First-principles data

Within DFT-PBEsol, the (110) Mn₂AuAl surface (space group Pmmm) (film 9.0 angstroms in thickness) is found to have a net moment of 1.67 μB/atom.

PdNi (space group R3̄m) was studied in PET-OMat-S (machine-learned potential), where its volume equals 13.3 Å³/atom.

A (001) slab of lithium aluminum oxide (LiAlO₂) (space group P4₁2₁2) (film 7.8 angstroms in thickness) was studied in PBE+D3, where its electron affinity equals 2.58 eV.

Ru substituting for Fe (site 2 of 3) in Fe6Co2PtNi3 (space group Amm2) (8.33% Ru) was studied in DFT-PBEsol, where its density of states within about 0.4 eV of the Fermi level equals 1.134 states/eV per atom, its spin polarisation near the Fermi level equals -11.60 %, its net spin moment of the cell equals 36.83 μB and its largest spin moment on one atom equals 2.564 μB.